Task: estimate the r2SCAN meta-GGA result for Ba3CuIn (C2/m).
Answer: calculated bandgap energy 0.0 eV